Calculated properties

Formula & System & Method & Remark & Initial-state In 1s binding-energy shift (relative to its element's mean in the defect-free film) [eV] & Initial-state In 1s binding-energy shift (relative to the same atom without the defect) [eV] \\
\hline
amorphous InGaZnO4 & In atom (bonded to 6 O; 3.98 Å from the defect) at an O vacancy (charge 0; the missing O was bonded to 2 In, 1 Ga and 1 Zn; nearest metals In at 2.0 Å, In at 2.1 Å, Ga at 2.4 Å, Zn at 2.4 Å and In at 3.2 Å) & r2SCAN & not checked against measurements; a learned potential made the glass; with the core hole its sign may differ & 0.09 & 0.02 \\
amorphous indium-zinc oxide (1:1 In:Zn) & In atom (with a share of the trapped electrons; neighbours O at 2.15, 2.19 and 2.26 Å; nearest metal In at 2.97 Å; 1.96 Å from the defect) at an O vacancy (charge 0; the missing O was bonded to 3 In and 1 Zn; nearest metals In at 2.0 Å, In at 2.4 Å, Zn at 2.6 Å, In at 2.8 Å and Zn at 3.4 Å) & r2SCAN & not checked against measurements; a learned potential made the glass; with the core hole its sign may differ & 0.54 & 0.02 \\
amorphous In-Ga-Zn-O (In:Ga:Zn = 2:1:1) & In atom (with a share of the trapped electrons; neighbours O at 2.16, 2.27, 2.35 and 2.45 Å; nearest metal In at 2.91 Å; 2.9 Å from the defect) at interstitial H (charge -1; as a hydroxyl; nearest metals Zn at 2.4 Å, Ga at 2.9 Å, In at 2.9 Å, In at 2.9 Å and In at 3.0 Å) & r2SCAN & not checked against measurements; a learned potential made the glass; it may ionize in a larger cell; metals trap two of the electrons, and in HSE06 such forms are almost never as stable as charge +1; without the cell's charged background, about 0.2 eV higher per unit of positive charge; with the core hole its sign may differ & 0.35 & 0.08 \\
amorphous In-Ga-Zn-O (In:Ga:Zn = 1:4:1) & In atom (bonded to 6 O; 3.69 Å from the defect) at interstitial H (charge +1; as a hydroxyl; nearest metals Ga at 2.5 Å, Ga at 2.5 Å, Ga at 2.7 Å, Ga at 2.7 Å and Ga at 2.8 Å) & r2SCAN & not checked against measurements; a learned potential made the glass; without the cell's charged background, about 0.2 eV higher per unit of positive charge; with the core hole its sign may differ & -0.14 & 0.13 \\
In₂O₃ in the amorphous phase & In atom (bonded to 5 O; 3.79 Å from the defect) at an O vacancy holding two H (charge 0; as two H on metals; the missing O was bonded to 4 In; nearest metals In at 2.1 Å, In at 2.4 Å, In at 2.7 Å, In at 2.8 Å and In at 3.5 Å) & r2SCAN & not checked against measurements; a learned potential made the glass; includes a lasting rearrangement of the glass; with the core hole its sign may differ & 0.23 & 0.08 \\
amorphous In-Ga-Zn-O (In:Ga:Zn = 1:1:4) & In atom (bonded to 4 O; to 5 O without the defect; 2.17 Å from the defect) at an O vacancy (charge +2; the missing O was bonded to 1 In and 3 Zn; nearest metals Zn at 1.9 Å, Zn at 2.1 Å, In at 2.2 Å, Zn at 2.5 Å and Zn at 3.6 Å) & r2SCAN & not checked against measurements; a learned potential made the glass; without the cell's charged background, about 0.2 eV higher per unit of positive charge; with the core hole its sign may differ & 0.33 & 0.75 \\
amorphous In-Ga-Zn-O (In:Ga:Zn = 5:1:3) & In atom (bonded to 5 O; to 6 O without the defect; 2.32 Å from the defect) at an O vacancy holding one H (charge +1; as H on metal; the missing O was bonded to 3 In and 1 Zn; nearest metals Zn at 1.8 Å, In at 2.2 Å, In at 2.3 Å, In at 2.5 Å and In at 3.6 Å) & r2SCAN & not checked against measurements; a learned potential made the glass; without the cell's charged background, about 0.2 eV higher per unit of positive charge; with the core hole its sign may differ & 0.29 & 0.30 \\
amorphous indium-gallium oxide (3:1 In:Ga) & In atom (bonded to 5 O; 3.64 Å from the defect) at an O vacancy holding one H (charge -1; as H on metal; the missing O was bonded to 3 In and 1 Ga; nearest metals In at 2.1 Å, Ga at 2.2 Å, In at 2.5 Å, In at 2.7 Å and In at 3.7 Å) & r2SCAN & not checked against measurements; a learned potential made the glass; it may ionize in a larger cell; metals trap two of the electrons, and in HSE06 such forms are almost never as stable as charge +1; without the cell's charged background, about 0.2 eV higher per unit of positive charge; with the core hole its sign may differ & 0.33 & -0.30 \\
amorphous indium-zinc oxide (5:1 In:Zn) & In atom (with a share of the trapped electrons; neighbours O at 2.12, 2.16 and 2.32 Å; nearest metal In at 2.82 Å; 2.87 Å from the defect) at interstitial H (charge -1; as a hydroxyl; nearest metals In at 2.4 Å, In at 2.6 Å, In at 2.6 Å, In at 2.9 Å and In at 3.0 Å) & r2SCAN & not checked against measurements; a learned potential made the glass; it may ionize in a larger cell; metals trap two of the electrons, and in HSE06 such forms are almost never as stable as charge +1; includes a lasting rearrangement of the glass; without the cell's charged background, about 0.2 eV higher per unit of positive charge; with the core hole its sign may differ & 0.38 & 0.34 \\
amorphous indium-gallium oxide (1:1 In:Ga) & In atom (bonded to 5 O; 3.51 Å from the defect) at an O vacancy holding one H (charge -1; as H on metal; the missing O was bonded to 4 In; nearest metals In at 2.1 Å, In at 2.3 Å, In at 2.3 Å, In at 2.6 Å and Ga at 3.1 Å) & r2SCAN & not checked against measurements; a learned potential made the glass; it may ionize in a larger cell; metals trap two of the electrons, and in HSE06 such forms are almost never as stable as charge +1; without the cell's charged background, about 0.2 eV higher per unit of positive charge; with the core hole its sign may differ & 0.07 & 0.22 \\
amorphous In-Zn oxide (In:Zn = 2:1) & In atom (bonded to 5 O; to 6 O without the defect; 2.17 Å from the defect) at an O vacancy (charge +2; the missing O was bonded to 3 In; nearest metals In at 2.2 Å, In at 2.2 Å, In at 2.8 Å, In at 3.3 Å and In at 3.6 Å) & r2SCAN & not checked against measurements; a learned potential made the glass; includes a lasting rearrangement of the glass; without the cell's charged background, about 0.2 eV higher per unit of positive charge; with the core hole its sign may differ & 0.73 & 0.35 \\
amorphous In-Ga-Zn-O (In:Ga:Zn = 5:1:6) & In atom (with a share of the trapped electrons; neighbours O at 2.17, 2.18, 2.21 and 2.52 Å; nearest metal Zn at 2.73 Å; 3.26 Å from the defect) at interstitial H (charge -1; as a hydroxyl; nearest metals Zn at 2.3 Å, In at 2.6 Å, In at 2.8 Å, Zn at 2.9 Å and In at 2.9 Å) & r2SCAN & not checked against measurements; a learned potential made the glass; it may ionize in a larger cell; metals trap two of the electrons, and in HSE06 such forms are almost never as stable as charge +1; without the cell's charged background, about 0.2 eV higher per unit of positive charge; with the core hole its sign may differ & -0.06 & -0.01 \\
amorphous In-Ga-Zn oxide (In:Ga:Zn = 3:2:1) & In atom (bonded to 4 O; to 5 O without the defect; 3.04 Å from the defect) at an O vacancy holding two H (charge 0; as two H on metals; the missing O was bonded to 2 In, 1 Ga and 1 Zn; nearest metals Zn at 1.9 Å, Ga at 2.1 Å, In at 2.5 Å, In at 3.1 Å and In at 3.6 Å) & r2SCAN & not checked against measurements; a learned potential made the glass; with the core hole its sign may differ & 0.04 & -0.07 \\
amorphous In-Ga-Zn oxide (In:Ga:Zn = 2:1:2) & In atom (bonded to 6 O; 2.61 Å from the defect) at an O vacancy (charge 0; the missing O was bonded to 2 In and 2 Zn; nearest metals Zn at 1.6 Å, Zn at 1.7 Å, In at 1.9 Å, In at 2.6 Å and Ga at 3.4 Å) & r2SCAN & not checked against measurements; a learned potential made the glass; with the core hole its sign may differ & 0.20 & 0.20 \\
amorphous In-Ga-Zn-O (In:Ga:Zn = 10:1:1) & In atom (bonded to 5 O; 2.62 Å from the defect) at interstitial H (charge -1; as a hydroxyl; nearest metals In at 2.6 Å, In at 2.6 Å, In at 2.8 Å, In at 2.9 Å and In at 3.0 Å) & r2SCAN & not checked against measurements; a learned potential made the glass; it may ionize in a larger cell; metals trap two of the electrons, and in HSE06 such forms are almost never as stable as charge +1; includes a lasting rearrangement of the glass; without the cell's charged background, about 0.2 eV higher per unit of positive charge; with the core hole its sign may differ & -0.07 & -0.12 \\
amorphous In-Ga-Zn oxide (In:Ga:Zn = 3:1:1) & In atom (with a share of the trapped electrons; neighbours O at 2.08, 2.16 and 2.18 Å; nearest metal Ga at 2.69 Å; 3.93 Å from the defect) at interstitial H (charge -1; as a hydroxyl; nearest metals In at 2.4 Å, In at 2.5 Å, In at 2.9 Å, Ga at 2.9 Å and Ga at 3.3 Å) & r2SCAN & not checked against measurements; a learned potential made the glass; metals trap two of the electrons, and in HSE06 such forms are almost never as stable as charge +1; without the cell's charged background, about 0.2 eV higher per unit of positive charge; with the core hole its sign may differ & 0.02 & -0.15 \\